Relaxed structures from a DFT study of S on P's site next to a vacancy of In in InP (F-43m)

They can include metastable forms, forms that only their symmetry keeps from distorting, and reference structures, such as a clean host or a free molecule. Many lattices were held, and may come from another functional. Learned potentials proposed many of the starting structures, and made any amorphous part.

A supercell with the defect (107 In, 107 P and 1 S atoms, net moment 2 μB), relaxed in HSE06:
215
Lattice="0 0 17.7201 0 17.7203 0 -17.7203 0 0" pbc="T T T"
In -5.901 5.921 -0.001
In -8.853 8.865 0.001
In -5.888 11.811 -0.001
In -2.951 14.748 -0.001
In -14.781 14.761 -0.001
In -8.858 14.761 -0.001
In -5.9 17.718 -0.001
In -0.005 17.713 0.001
In -2.852 8.957 0.119
In -0.096 11.711 0.119
P -16.245 1.473 1.473
P -10.33 1.47 1.47
P -4.421 1.482 1.47
P -13.271 4.411 1.452
P -7.382 4.435 1.47
P -1.452 4.451 1.472
S -16.22 7.361 1.473
P -10.333 7.385 1.473
P -4.429 7.412 1.454
P -13.31 10.312 1.471
P -7.379 10.337 1.475
P -16.272 13.289 1.454
P -10.343 13.281 1.47
P -4.419 13.279 1.484
P -13.296 16.242 1.47
P -7.38 16.24 1.473
P -1.477 16.239 1.475
P -1.296 10.155 1.721
In -0.004 2.949 2.948
In -5.91 2.951 2.944
In -14.742 5.882 2.915
In -2.98 5.915 2.911
In -11.809 8.864 2.948
In -2.885 11.744 2.869
In -14.775 11.84 2.91
In -8.857 11.813 2.948
In -11.811 14.77 2.944
In -5.898 14.758 2.949
In -8.855 17.715 2.948
In -2.953 17.717 2.948
In -11.804 2.943 2.952
In -8.857 5.908 2.951
In -5.901 8.86 2.958
In 0 14.762 2.958
In -14.768 17.717 2.951
P -13.29 1.474 4.426
P -7.386 1.477 4.427
P -1.475 1.475 4.428
P -16.24 4.441 4.403
P -10.335 4.43 4.426
P -4.431 4.432 4.424
P -13.301 7.38 4.404
P -7.389 7.387 4.43
P -10.335 10.336 4.428
P -4.441 10.37 4.409
P -13.293 13.291 4.424
P -7.393 13.297 4.427
P -1.51 13.301 4.409
P -16.248 16.249 4.43
P -10.337 16.247 4.427
P -4.437 16.253 4.427
P -1.579 7.322 4.52
P -16.182 10.44 4.521
In -11.815 -0.001 5.905
In -5.909 0.003 5.907
In -0.003 0 5.908
In -14.765 2.958 5.896
In -8.859 2.955 5.905
In -2.953 2.955 5.901
In -17.692 5.903 5.91
In -11.819 5.905 5.897
In -5.909 5.912 5.902
In -14.764 8.832 5.91
In -8.86 8.862 5.908
In -2.998 8.922 5.917
In -11.816 11.813 5.902
In -5.913 11.822 5.902
In -0.062 11.859 5.918
In -14.773 14.769 5.902
In -8.864 14.769 5.907
In -2.962 14.773 5.902
P -16.244 1.482 7.378
P -10.336 1.475 7.382
P -4.429 1.479 7.384
P -13.292 4.431 7.382
P -7.383 4.432 7.383
P -1.472 4.431 7.381
P -16.243 7.383 7.397
P -10.342 7.384 7.378
P -4.437 7.389 7.387
P -13.291 10.332 7.381
P -7.388 10.34 7.385
P -1.49 10.35 7.4
P -16.249 13.297 7.388
P -10.339 13.289 7.384
P -4.437 13.297 7.387
P -13.292 16.243 7.383
P -7.387 16.247 7.385
P -1.48 16.248 7.385
In -14.77 -0.001 8.856
In -8.861 0.001 8.861
In -2.954 0.003 8.864
In -17.719 2.95 8.863
In -11.812 2.952 8.857
In -5.905 2.957 8.861
In -14.763 5.903 8.867
In -8.86 5.91 8.856
In -2.95 5.914 8.856
In -11.811 8.858 8.863
In -5.914 8.867 8.866
In -0.008 8.868 8.862
In -14.774 11.81 8.857
In -8.864 11.813 8.864
In -2.967 11.827 8.874
In -11.817 14.765 8.861
In -5.91 14.77 8.864
In -0.007 14.774 8.867
P -13.289 1.472 10.33
P -7.382 1.476 10.334
P -1.475 1.477 10.341
P -16.246 4.429 10.338
P -10.332 4.429 10.331
P -4.425 4.435 10.333
P -13.289 7.386 10.337
P -7.385 7.384 10.339
P -1.477 7.388 10.337
P -16.248 10.336 10.337
P -10.337 10.335 10.341
P -4.435 10.336 10.344
P -13.296 13.285 10.333
P -7.386 13.289 10.339
P -1.477 13.295 10.344
P -16.244 16.245 10.339
P -10.337 16.242 10.334
P -4.429 16.247 10.339
In -5.906 0.001 11.816
In -14.767 2.946 11.808
In -8.857 2.953 11.812
In -2.95 2.961 11.819
In -11.806 5.907 11.808
In -5.898 5.913 11.819
In -0.001 5.909 11.815
In -14.769 8.861 11.814
In -8.855 8.864 11.82
In -2.952 8.865 11.821
In -11.821 11.81 11.819
In -5.91 11.815 11.825
In -0.005 11.812 11.821
In -14.773 14.758 11.819
In -8.861 14.766 11.816
In -2.955 14.77 11.825
In -11.814 17.717 11.812
In -0.004 17.715 11.82
P -16.244 1.474 13.29
P -10.331 1.471 13.286
P -4.426 1.476 13.291
P -13.283 4.422 13.281
P -7.379 4.43 13.288
P -1.475 4.44 13.3
P -16.246 7.385 13.289
P -10.334 7.384 13.29
P -4.42 7.387 13.303
P -13.3 10.335 13.3
P -7.377 10.33 13.304
P -1.475 10.335 13.301
P -16.247 13.28 13.303
P -10.336 13.286 13.291
P -4.426 13.286 13.3
P -13.291 16.24 13.288
P -7.383 16.243 13.291
P -1.47 16.237 13.304
In -11.807 2.947 14.763
In -5.899 2.956 14.769
In 0 2.953 14.765
In -14.762 5.902 14.75
In -8.853 5.909 14.764
In -2.934 5.927 14.794
In -17.717 8.858 14.777
In -11.813 8.861 14.764
In -5.884 8.868 14.79
In -14.787 11.795 14.794
In -8.858 11.812 14.77
In -2.953 11.813 14.791
In -0.009 14.744 14.79
In -11.816 14.76 14.769
In -5.906 14.766 14.773
In -14.769 17.713 14.764
In -8.857 17.717 14.768
In -2.952 17.718 14.77
P -13.284 1.465 16.237
P -7.378 1.473 16.243
P -1.472 1.478 16.245
P -16.229 4.424 16.239
P -10.325 4.423 16.237
P -4.425 4.438 16.248
P -13.284 7.369 16.238
P -7.384 7.388 16.242
P -10.337 10.333 16.245
P -13.298 13.286 16.248
P -7.381 13.284 16.248
P -16.249 16.244 16.242
P -10.334 16.238 16.243
P -4.424 16.241 16.248
P -1.469 7.414 16.284
P -16.273 10.329 16.284
P -4.396 10.319 16.278
P -1.459 13.256 16.279
In -14.763 2.936 17.711
In -8.852 2.95 17.718
In -2.941 2.966 17.717
In -17.696 5.912 17.699
In -11.795 5.902 17.711
In -14.771 8.836 17.698
In -11.826 11.802 17.717
In -11.811 17.712 17.718

A supercell with the defect (107 In, 107 P and 1 S atoms), relaxed in HSE06:
215
Lattice="0 0 17.7201 0 17.7203 0 -17.7203 0 0" pbc="T T T"
In -17.713 5.912 -0.001
In -11.817 5.906 -0.002
In -8.858 8.866 -0.002
In -8.864 14.762 0
In -11.818 17.704 -0.002
In -17.616 11.913 0.113
In -14.867 14.666 0.112
P -16.267 1.455 1.471
P -10.338 1.468 1.469
P -4.446 1.492 1.451
P -13.297 4.419 1.469
P -7.389 4.434 1.467
P -1.472 4.431 1.471
P -16.242 7.389 1.473
P -10.338 7.388 1.473
P -4.424 7.388 1.469
P -13.3 10.344 1.481
P -7.374 10.343 1.47
P -1.444 10.338 1.451
P -10.339 13.287 1.473
P -4.408 13.314 1.47
P -13.292 16.214 1.451
P -7.385 16.244 1.47
S -1.495 16.261 1.473
P -16.424 13.472 1.713
In -2.974 0.022 2.912
In -11.81 2.95 2.944
In -17.716 2.957 2.948
In -5.916 2.961 2.949
In -14.767 5.909 2.944
In -8.863 5.91 2.947
In -2.949 5.911 2.946
In -11.822 8.868 2.948
In -5.905 8.859 2.947
In -8.861 11.812 2.946
In -2.941 11.787 2.906
In -14.836 11.883 2.863
In -5.912 14.764 2.946
In -14.743 17.707 2.906
In -8.863 17.718 2.948
In -17.717 8.866 2.956
In -11.819 14.764 2.957
P -13.292 1.468 4.422
P -7.384 1.474 4.424
P -1.479 1.463 4.402
P -16.243 4.429 4.426
P -10.333 4.425 4.426
P -4.428 4.429 4.423
P -13.282 7.376 4.426
P -7.381 7.383 4.426
P -1.471 7.381 4.427
P -16.208 10.327 4.407
P -10.326 10.327 4.426
P -4.423 10.336 4.423
P -13.281 13.251 4.407
P -7.384 13.288 4.426
P -10.332 16.242 4.428
P -4.417 16.25 4.4
P -1.537 13.188 4.519
P -16.143 16.306 4.522
In -5.898 0.002 5.893
In -0.029 0.003 5.911
In -14.766 2.949 5.9
In -2.954 2.945 5.894
In -8.859 2.95 5.905
In -17.717 5.906 5.906
In -11.809 5.902 5.905
In -5.903 5.906 5.904
In -14.757 8.856 5.899
In -8.854 8.856 5.905
In -2.947 8.858 5.901
In -17.659 11.768 5.914
In -11.806 11.802 5.899
In -5.902 11.813 5.899
In -14.722 14.705 5.916
In -8.859 14.764 5.906
In -2.957 14.795 5.908
In -11.812 17.715 5.901
P -16.245 1.472 7.38
P -10.336 1.471 7.381
P -4.427 1.472 7.38
P -13.289 4.423 7.382
P -7.383 4.429 7.381
P -1.475 4.421 7.376
P -16.238 7.381 7.382
P -10.331 7.381 7.383
P -4.426 7.386 7.382
P -13.282 10.327 7.385
P -7.377 10.335 7.381
P -1.469 10.328 7.385
P -16.231 13.275 7.398
P -10.331 13.284 7.383
P -4.426 13.291 7.38
P -13.281 16.239 7.387
P -7.376 16.245 7.375
P -1.477 16.245 7.396
In -2.955 0.003 8.867
In -11.813 2.949 8.859
In -5.906 2.953 8.856
In 0 2.954 8.861
In -14.764 5.903 8.86
In -8.857 5.905 8.859
In -2.949 5.906 8.855
In -17.712 8.851 8.863
In -11.808 8.855 8.862
In -5.902 8.86 8.86
In -14.753 11.799 8.871
In -8.854 11.81 8.859
In -2.944 11.813 8.855
In -17.712 14.76 8.86
In -11.804 14.759 8.865
In -5.907 14.768 8.861
In -14.768 17.711 8.855
In -8.858 17.716 8.854
P -13.293 1.468 10.331
P -7.385 1.474 10.33
P -1.472 1.475 10.336
P -16.243 4.427 10.338
P -10.335 4.427 10.332
P -4.429 4.431 10.33
P -13.288 7.381 10.336
P -7.382 7.385 10.332
P -1.474 7.382 10.338
P -16.242 10.329 10.341
P -10.331 10.334 10.336
P -4.423 10.338 10.332
P -13.283 13.287 10.341
P -7.381 13.288 10.338
P -1.47 13.287 10.334
P -16.242 16.24 10.335
P -10.332 16.244 10.338
P -4.429 16.242 10.336
In -5.91 -0.002 11.809
In -14.769 2.942 11.817
In -8.862 2.951 11.811
In -2.951 2.956 11.808
In -17.716 5.909 11.819
In -11.811 5.903 11.813
In -5.904 5.91 11.81
In -14.763 8.856 11.82
In -8.856 8.859 11.813
In -2.946 8.867 11.817
In -17.715 11.813 11.818
In -11.807 11.809 11.82
In -5.897 11.814 11.817
In -14.767 14.761 11.82
In -8.862 14.763 11.819
In -2.948 14.765 11.812
In -17.717 17.717 11.813
In -11.82 17.714 11.817
P -16.244 1.464 13.299
P -10.339 1.473 13.287
P -4.434 1.479 13.28
P -13.292 4.425 13.289
P -7.386 4.432 13.284
P -1.474 4.429 13.289
P -16.247 7.391 13.301
P -10.334 7.385 13.288
P -4.428 7.389 13.286
P -13.29 10.335 13.295
P -7.381 10.337 13.289
P -1.472 10.344 13.3
P -16.244 13.288 13.298
P -10.34 13.293 13.301
P -4.417 13.288 13.298
P -13.299 16.243 13.301
P -7.384 16.245 13.289
P -1.472 16.243 13.288
In -2.957 0.003 14.75
In -11.819 2.947 14.769
In -17.718 2.952 14.764
In -5.91 2.955 14.762
In -14.766 5.907 14.769
In -8.861 5.908 14.765
In -2.948 5.914 14.763
In -17.711 8.882 14.787
In -11.812 8.859 14.769
In -5.902 8.865 14.767
In -14.764 11.811 14.785
In -8.859 11.813 14.768
In -2.931 11.83 14.794
In -11.834 14.76 14.788
In -5.905 14.765 14.763
In 0 14.768 14.776
In -14.785 17.7 14.794
In -8.865 17.717 14.763
P -13.294 1.466 16.247
P -7.392 1.479 16.236
P -1.489 1.478 16.237
P -16.246 4.426 16.244
P -10.339 4.429 16.242
P -4.433 4.438 16.236
P -13.292 7.385 16.246
P -7.384 7.389 16.241
P -1.47 7.384 16.241
P -10.336 10.338 16.245
P -4.421 10.338 16.246
P -7.381 13.292 16.244
P -10.334 16.24 16.241
P -4.434 16.259 16.236
P -16.255 10.364 16.273
P -13.32 13.302 16.273
P -1.443 13.294 16.283
P -16.249 16.214 16.283
In -5.92 0.003 17.71
In -14.778 2.939 17.715
In -8.867 2.952 17.716
In -2.955 2.969 17.71
In -5.907 5.913 17.717
In -14.766 8.874 17.718
In -2.938 8.866 17.718
In -11.828 11.812 17.717
In -5.891 11.825 17.716
In -2.948 14.79 17.695
In -0.022 17.714 17.699
